We ran r²SCAN on SrMoTeO6 in P312 and found that its hole mass (harmonic mean over directions) is 1.506 m_e.
In experiments on unstrained SiC (6H, P63mc), the hole mass is 1 m_e (single overall value). We ran r²SCAN+D4 on 87R-SiC (+1.6% biaxial strain in the (0001) plane) (remark: doubtful: the result may have an error that comes from the set-up or the analysis) and found that its hole mass (harmonic mean over directions) is 0.573 m_e.